Compound, Symmetry, Method, Enthalpy of mixing ΔH_mix from the Cm end members InAl3As2Sb2 and InGa3As2Sb2 [meV atom⁻¹]
AlAs2Ga2InSb2, "Cm, #8", HSE, -7.146